Calculated properties

Calculations on the lithium silver gallium oxide Li2AgGa3O6 (space group C2/m) with PBEsol yield a mean bond length at the Ag site for 2-fold coordination of 1.965 Å and a mean bond length at the Li site for 2-fold coordination of 1.851 Å.
Calculations on AgAu5S2F4 (space group C2/m) with PBEsol yield a mean bond length at the Ag site for 2-fold coordination of 2.435 Å and a mean bond length at the Au site for 2-fold coordination of 2.239 Å.